Calculated properties

We ran rSCAN on ordered ScPt2Zn0.5Cd0.5 in Cmmm (remark: doubtful: it includes the strain energy of another functional's geometry) and found that its mixing enthalpy with respect to I4/mmm ScPt2Zn and I4/mmm ScPt2Cd is 8.834 meV/atom.